* otherwise H-covered Si(110), band of the Si-H stretch of SiH2 bonded to Cl and Ge (2 modes per cell) at the reacting site before the step SiH2Cl* → SiH* + HCl(g) (at two bonded surface atoms (Ge-SiH2Cl and Ge-H)), 1.3 nm² cell: rev-vdW-DF2 d_avg of the bonds involved in the stretching mode 1.493 Å
* hydroxylated α-cristobalite SiO2(101) (single silanols, 4.9 OH/nm²), band of the O-H stretch of OH bonded to Si (one mode per cell) at the reacting site after the step O-SiH2I* + H2O → O-SiH2(OH)* + HI (earlier: SiH2I2 binds at O-H and loses I as HI), cell area 1.6 nm²: GGA-PBEsol (remark: the product may have lower forms) d_avg of the bonds involved in the stretching mode 0.976 Å
* β-Si3N4(0001) covered with NH2 (6.0 nm⁻²) and NH (6.0 nm⁻²), band of the antisymmetric C-H stretch of CH3 bonded to N (the higher in wavenumber of 2 such; one mode per cell) at the reacting site after the step N-H* + Hf(NEtMe)4 → N-Hf(NEtMe)3* + HNEtMe, cell area 1.5 nm²: GGA-PBEsol (remark: the product may have lower forms) d_avg of the bonds involved in the stretching mode 1.106 Å
* hydroxylated monoclinic HfO2(-111), with 2.3 terminal OH and 2.3 bridging OH per nm², band of the O-H stretch of OH bonded to two Hf (one mode per cell) at the reacting site after the step OH* + CF3COOH → O2CCF3* + H2O, 1.3 nm² cell: GGA-PBEsol (remark: the product may have lower forms) d_avg of the bonds involved in the stretching mode 0.972 Å
* clean Si0.75Ge0.25(001)-2×1, band of the Si-H stretch of SiH bonded to Ge and two Si (one mode per cell) at the reacting site after the step Si2H6(g) → Si2H5* + H* (at the two atoms of one dimer (bare Si and bare Si)), cell area 2.4 nm²: GGA-PBEsol (remark: the product may have lower forms) d_avg of the bonds involved in the stretching mode 1.508 Å